We ran LDA on PBEsol geometries on carbon atoms inserted at random interstitial positions in cubic cobalt monosilicide (CoSi) [P213] (concentration of 3.1 per 100 lattice sites, magnetic moments initialized parallel) (remark: the interstitials may not be on their most stable site) and found that its magnetic moment magnitude averaged over atoms is 0.00 μ_B and its maximum magnitude of the on-site magnetic moment is 0.00 μ_B. When randomly distributed Co_Al substitutional defects in cubic cobalt aluminide (CoAl) [Pm-3m] (defect site fraction 2.8/100 overall, 6% on Al sites, spin-polarized with FM initial guess) is calculated with r2SCAN on PBEsol geometries (remark: this functional tends to overestimate metals' moments), the magnetic moment magnitude averaged over atoms is 0.28 μ_B and the maximum magnitude of the on-site magnetic moment is 2.23 μ_B.